ordered Rb₀.₅Li₀.₅Cl in Cmcm, orthorhombic, neutral V_Rb center, 48-site supercell by GGA-PBEsol (remark: doubtful: the moment doesn't fit the electron count, so bands are partly filled on this k-mesh) -> net magnetic moment of the simulation cell (spin only) 0.889 μB, largest on-site spin moment 0.045 μB
potassium hexachloromanganate(IV) in Fm3̄m, cubic, S_Cl center, substitution level 1/24 by r²SCAN -> net magnetic moment of the simulation cell (spin only) 13 μB, largest on-site spin moment 3.062 μB